DFT results

HSE06 run on Fr₃WF₈ (I4̄2m) finished: calculated VBM–CBM gap = 3.32 eV